Al8Mo3 in C2/m, interstitial Mo, cell with β = 101° by DFT (PBEsol) (remark: not checked against measurements; its lowest form is Mo on Al's site plus Al interstitial) → E_f,eff (300 °C, stoichiometric composition) 5.31 eV, binding energy of the complex for Mo on Al's site and Al interstitial (energy cost of separating the pair) 0.14 eV
Si adatom on the Si-terminated (001) surface of MnP-type PdSi, unreconstructed surface, lowest-energy termination by r2SCAN meta-GGA (remark: not checked against measurements; its lowest form is Si vacancy plus 2 × Si adatom; a lower form of the defect may exist; may depend on the cell's size; may not be converged with the cell's size; this ideal face wouldn't be stable in equilibrium) → effective formation energy E_f,eff at T = 300 °C, referenced to the stoichiometric bulk -2.23 eV
Mo atom adsorbed on Si-terminated MoSi₂(112) (C11b phase), surface atoms repositioned to the most stable arrangement identified in the cell of the ideal termination by r2SCAN meta-GGA (remark: not checked against measurements; may depend on the cell's size; uses lower magnetic states in which it wasn't relaxed; this form of the face wouldn't be stable in equilibrium; may not be converged with the cell's size) → effective formation energy E_f,eff at T = 300 °C, referenced to the stoichiometric bulk 2.22 eV